* CsRb2Ag3As2 in R-3m: PBEsol (remark: doubtful) static relative permittivity 12
* Be2CuGaS4 in #121: PBEsol static relative permittivity 9
* Cu2ZnCl4 in #121: PBEsol static relative permittivity 6
* SnPbTi2O6 in #107: PBEsol static relative permittivity 49
* ordered Cs0.5Rb0.5AuO in #71: r2SCAN+D3(BJ)-ATM static relative permittivity 7
* Cd3Al2GaAs3Se3 in #8: PBEsol (remark: doubtful) static relative permittivity 13
* Sr4Zn2N2AsP in #6: PBEsol (remark: doubtful) static relative permittivity 19
* ordered Na0.75Li0.25O in #8: PBEsol static relative permittivity 6
* Y6MoO12 in #148: r2SCAN+D3(BJ) static relative permittivity 26
* ordered LaAl0.5Ga0.5O3 in #14: r2SCAN static relative permittivity 27
* ordered AlP0.75As0.25 in #156: PBEsol static relative permittivity 11
* Zn3SSeTe in #44: PBEsol (remark: doubtful) static relative permittivity 11
* NbVO5 in P4/nmm: PBEsol static relative permittivity 24
* ordered Li2Te0.25S0.75 in #221: PBEsol static relative permittivity 8
* MgInSiN3 in #9: PBEsol static relative permittivity 10
* PbGe3O8 in #3: PBEsol (remark: doubtful) static relative permittivity 19